Calculated properties

amorphous SiO2 slab with an areal density of 4.1 OH per nm², etch step (*O)2Si(OH)2 + H2O(g) → (*O)Si(OH)3 + *OH (H2O breaking the Si-O back bond), Si site, starting Si-O bonds (Å): 1.60, 1.63, 1.64, 1.64, cell 1.45 nm² by rev-vdW-DF2//r2SCAN+rVV10 (remark: not checked against measurements; one patch of a glass that a learned potential made; one site of one small amorphous model; the surface is metastable, as it has a lower form) -> initial-state adsorption energy E_ads (negative values indicate binding) -0.53 eV